First-principles data

double perovskite WCdSr2O6 [P21/c]
functional: a fit to the RPA's screening (on r2SCAN's bands)
screening wavenumber: 1.41 Å⁻¹

orthorhombic CaHfO3 [Pnma], O vacancy
functional: the study of a defect (r2SCAN, against HSE06's band edges)
defect formation energy E_f (E_F at midgap, most favorable chemical potentials): -0.60 eV

VBaSi3O9 [Cc]
functional: r2SCAN+U
remark: the magnetic order is undecided
maximum local magnetic moment: 0.80 μ_B
saturation magnetization: 0.06 T
energetic preference for ferromagnetism over the lowest-lying alternative ordering: 0.1 meV per magnetic atom

AgSc3N [Pm-3m]
functional: r²SCAN
lowest antisite pair formation energy: 3.55 eV

VCa2O4(001) surface [P21/c], on: anion
functional: r2SCAN+U
energy of adsorption E_ad of H bound to an anion: 0.21 eV

Al3TaZr4(101) surface [I4/mcm]
functional: PBEsol
surface energy γ: 2.02 J m-2

NaLiW4O12 [Amm2], (111) surface
functional: r²SCAN
remark: perhaps lowered by a distortion
surface energy γ: 1.01 J m-2

ordered Mg0.25Zn0.75O(230) surface [Pmn21]
functional: r²SCAN
surface energy γ: 1.23 J m-2

In2Zn5Te8 [I-4m2], carriers: electrons
functional: HSE06 with spin-orbit coupling where it matters, over all directions
conduction-band effective mass: 0.18 m₀

YNa5O4 [Immm]
functional: HSE06
computed smallest direct gap: 3.58 eV

Ge3As2P(20-1) surface [C2/m]
functional: r²SCAN
E_vac − E_VBM: 5.38 eV

SrCo2As2 [I4/mmm]
functional: r²SCAN
maximum local magnetic moment: 1.07 μ_B
saturation magnetization: 0.00 T
magnitude of the spin polarisation of the Fermi-level density of states: 0.00 %
energetic preference for ferromagnetism over the lowest-lying alternative ordering: -5 meV per magnetic atom